| compound | space group | system | method | remark | result |
|---|---|---|---|---|---|
| Sn2SiGe2 | C2/m | (010) surface, 3.8 Å film | r2SCAN+rVV10 | doubtful | D(E) averaged from about 0.2 eV below to about 0.2 eV above EF 0.507 states/eV per atom |
| MnRh4NiGa2 | P4/mmm | neutral Ga vacancy (site 1 of 2), 32-atom cell | r²SCAN | - | D(E) averaged from about 0.4 eV below to about 0.4 eV above EF 0.597 states/eV per atom; degree of spin polarisation around EF 20.67 %; total magnetic moment per cell 26.87 μB; largest atomic spin magnetic moment 3.909 μB |